Calculated properties

rev-vdW-DF2//r2SCAN+rVV10 run on amorphous Ta2O5 with 4.7 OH per 100 Å² of surface, reaction O-[C5H13O2Si]* + Ru(EtCp)2 → O-Ru(EtCp)* + [C5H13O2Si]EtCp (Ru(EtCp)2 = bis(ethylcyclopentadienyl)ruthenium) at a full inhibitor layer of trimethoxy(propyl)silane (bound by Si(nPr)(OMe)3 + H* → SiC5H13O2* + CH4O; 1.6 per nm²), in-plane cell area 1.27 nm² (remark: not checked against measurements; a higher saddle may lie on the way; from a constrained structure, not a true saddle; one patch of a glass that a learned potential made; the products lie above the transition state; the slab has a lower form) finished: ETS − E(separated reactants) = 3.43 eV
optB88-vdW//r2SCAN+rVV10 run on clean Ru(0001), reaction Ru(dmpd)2 → C14H21Ru* + H* (by C-H scission; Ru(dmpd)2 = bis(2,4-dimethylpentadienyl)ruthenium) at a full inhibitor layer of bis(dimethylamino)dimethylsilane (bound by SiMe2(NMe2)2 → SiC6H17N2* + ½ H2; 1.9 per nm²), less one molecule per cell,, in-plane cell area 1.57 nm² (remark: not checked against measurements; a higher saddle may lie on the way; a spectator ligand has slipped on or left its metal; an unconfirmed saddle; the inhibitors move aside, over an unknown barrier) finished: ETS − E(separated reactants) = -0.44 eV, ΔETS = ETS(with inhibitor) − ETS(without inhibitor), best site on each surface = 2.16 eV
optB88-vdW//r2SCAN+rVV10 run on amorphous HfO2 with 6.7 OH per nm², reaction [C6H6N]* + HfCl4 → Cl* + [C6H6N]HfCl3 at a full inhibitor layer of aniline (bound by aniline + OH* → C6H6N* + H2O; 4.2 per nm²), 1.19 nm² cell (remark: not checked against measurements; from a constrained structure, not a true saddle; one patch of a glass that a learned potential made) finished: ETS − E(separated reactants) = 0.54 eV, Ea from the adsorbed state = 1.18 eV
optB88-vdW//r2SCAN+rVV10 run on amorphous SiO2 with 4.1 OH per 100 Å² of surface, reaction O-H* + HfCp(NMe2)3 → O-Hf(C5H5)(NMe2)2* + HNMe2 (HfCp(NMe2)3 = (cyclopentadienyl)tris(dimethylamido)hafnium) at a full inhibitor layer of butyltrihydroxysilane (bound by Si(nBu)(OH)3 + H* → SiC4H11O2* + H2O; 2.8 per nm²), in-plane cell area 1.45 nm² (remark: not checked against measurements; an unconfirmed saddle; one patch of a glass that a learned potential made; the slab has a lower form) finished: ETS − E(separated reactants) = -0.10 eV, Ea from the adsorbed state = 1.22 eV, ΔETS = ETS(with inhibitor) − ETS(without inhibitor), best site on each surface = 1.80 eV
rev-vdW-DF2//r2SCAN+rVV10 run on bare Cu(111), reaction Ru(tmm)(CO)3 → Ru(tmm)(CO)2* + CO* (Ru(tmm)(CO)3 = tricarbonyl(trimethylenemethane)ruthenium) at a full inhibitor layer of butylamine (bound by BuNH2 → C4H10N* + ½ H2; 6.1 per nm²), 1.48 nm² cell (remark: not checked against measurements; a surface atom is drawn up, over an unknown barrier; from a constrained structure, not a true saddle) finished: ETS − E(separated reactants) = 4.70 eV, Ea from the adsorbed state = 4.94 eV, ΔETS = ETS(with inhibitor) − ETS(without inhibitor), best site on each surface = 4.76 eV
optB88-vdW//r2SCAN+rVV10 run on β-Si3N4(0001) with surface group densities of 6.0 nm⁻² (OH) and 6.0 nm⁻² (NH), reaction O-H* + Hf(NMe2)4 → O-Hf(NMe2)3* + HNMe2 (Hf(NMe2)4 = tetrakis(dimethylamido)hafnium) at a full inhibitor layer of (dimethylamino)trimethylsilane (bound by SiMe3(NMe2) + H* → SiC3H9* + C2H7N; 2.0 per nm²), in-plane cell area 1.50 nm² (remark: not checked against measurements; from a constrained structure, not a true saddle; the slab has a lower form) finished: ETS − E(separated reactants) = 0.49 eV, Ea from the adsorbed state = 1.20 eV, ΔETS = ETS(with inhibitor) − ETS(without inhibitor), best site on each surface = 1.62 eV
PBE0-D3(BJ) on r2SCAN+rVV10 geometries run on PSG with a cation fraction P/(P + Si) of 1/9 (model Si32P4O74), reaction P=O + H2O → P(OH)-OH of one molecule with one P=O bond, at one 1.46 Å bond picked as typical, with the attacked P bonded to 4 O, and the double bond's O to 1 P (remark: barely checked against measurements; the glass is a bond-switching model; probably about 0.2 eV too low, to judge by coupled cluster on molecules) finished: transition state energy ETS (referenced to the free gas and pristine glass) = 1.16 eV, ΔE‡ relative to the molecule's lowest minimum beside the bond = 1.67 eV
PBE0-D3(BJ) on r2SCAN+rVV10 geometries run on a-MgSiO3, reaction Si-O + H2O → Si-OH + H-O of one molecule with one Si-O bond, single reaction site chosen for low E_product, 1.71 Å bond, first shell of attacked Si: 4 O, of leaving O: 2 Si and 1 Mg, θ at O = 112° and 112° relative to the bond (remark: barely checked against measurements; a learned potential made the glass; other bonds change too; probably about 0.2 eV too low, to judge by coupled cluster on molecules; the search is unsure in glasses with a metal; counted from a lower form of the glass) finished: transition state energy ETS (referenced to the free gas and pristine glass) = 2.05 eV
r2SCAN+rVV10 run on hydroxylated monoclinic ZrO2(-111), with 4.5 bridging OH per nm², carrying the product of O-H* + Ru(tmm)(CO)3 → O-Ru(CO)3(tmm·H)*, reaction Ru(CO)3(tmm·H)* + H2 → RuH(CO)3(tmm·H)* + H* (with that H on an atom that held the fragment), 1.33 nm² cell (remark: not checked against measurements; the reference surface relaxed to a lower form; the surface rearranged as it relaxed) finished: ETS − E(separated reactants) = 1.07 eV, adsorbed-product state energy with respect to the isolated reactants = -0.57 eV
r2SCAN+rVV10 run on bare TiN(100), reaction MoF6 → MoF6* (between the inhibitors) at a full inhibitor layer of ethanol (bound by EtOH → C2H5O* + ½ H2; 6.7 per nm²), 1.78 nm² cell (remark: not checked against measurements; the top may be a constrained point on the way into the layer) finished: ETS − E(separated reactants) = -0.70 eV
PBE0-D3(BJ) on r2SCAN+rVV10 geometries run on amorphous LaAlO3, reaction La-O + NH3 → La-NH2 + H-O of one molecule with one La-O bond, at one 2.59 Å bond picked as typical, with the attacked La bonded to 7 O, and the leaving O to 1 Al and 3 La at angles of 92°, 99° and 102° to the bond (remark: barely checked against measurements; a learned potential made the glass; other bonds change too; probably about 0.2 eV too low, to judge by coupled cluster on molecules; the search is unsure in glasses with a metal; a higher saddle may lie on the way) finished: transition state energy ETS (referenced to the free gas and pristine glass) = 1.97 eV, ΔE‡ relative to the molecule's lowest minimum beside the bond = 1.89 eV
RPBE//r2SCAN+rVV10 run on clean Mo(110), reaction Mo(NMe2)4 → C8H23MoN4* + H* (by C-H scission; Mo(NMe2)4 = tetrakis(dimethylamido)molybdenum), in-plane cell area 1.12 nm² (remark: r2SCAN+rVV10 missed its lab check on barriers; other bonds change too) finished: ETS − E(separated reactants) = 0.09 eV
r2SCAN+rVV10 run on OH-covered wurtzite CoO(0001) (5.7 bridging OH/nm²) as a model for the native oxide on Co, reaction [C6H5N]H* + Hf(NMe2)4 → [C6H5N]Hf(NMe2)3* + HNMe2 (Hf(NMe2)4 = tetrakis(dimethylamido)hafnium) at a full inhibitor layer of aniline (bound by aniline + OH* → C6H6N* + H2O; 3.6 per nm²), in-plane cell area 1.40 nm² (remark: not checked against measurements) finished: ETS − E(separated reactants) = 1.70 eV, Ea from the adsorbed state = 2.51 eV, adsorbed-product state energy with respect to the isolated reactants = 1.59 eV, ΔEr for non-interacting reactants going to non-interacting products = 1.32 eV
rev-vdW-DF2//r2SCAN+rVV10 run on clean W(110), reaction Ru(tmm)(CO)3 → Ru(tmm)(CO)2* + CO* (Ru(tmm)(CO)3 = tricarbonyl(trimethylenemethane)ruthenium), in-plane cell area 1.13 nm² (remark: r2SCAN+rVV10 missed its lab check on barriers) finished: ETS − E(separated reactants) = -4.92 eV
PBE0-D3(BJ) on r2SCAN+rVV10 geometries run on organosilicate glass (SiCOH) with two methyl groups to three Si (modelled as Si27C18O45H54), reaction Si-CH3 + H2O → Si-OH + CH4 of one molecule with one Si-CH3 bond, at one 1.83 Å bond picked for a low transition state, with the attacked Si bonded to 3 O and 1 C, and the leaving C to 3 H and 1 Si at angles of 111°, 111° and 111° to the bond (remark: barely checked against measurements; the glass is a bond-switching model; probably about 0.2 eV too low, to judge by coupled cluster on molecules) finished: transition state energy ETS (referenced to the free gas and pristine glass) = 1.69 eV, ΔE‡ relative to the molecule's lowest minimum beside the bond = 2.00 eV
rev-vdW-DF2//r2SCAN+rVV10 run on amorphous TiO2 with 4.1 OH per 100 Å² of surface, reaction O-H* + Ru(tmm)(CO)3 → O-Ru(CO)3(tmm·H)* (Ru(tmm)(CO)3 = tricarbonyl(trimethylenemethane)ruthenium) at a full inhibitor layer of butanethiol (bound by BuSH + OH* → C4H9S* + H2O; 2.7 per nm²), in-plane cell area 1.46 nm² (remark: not checked against measurements; a higher saddle may lie on the way; a surface atom is drawn up, over an unknown barrier; an unconfirmed saddle; one patch of a glass that a learned potential made) finished: ETS − E(separated reactants) = 0.98 eV, Ea from the adsorbed state = 1.63 eV, ΔETS = ETS(with inhibitor) − ETS(without inhibitor), best site on each surface = 0.62 eV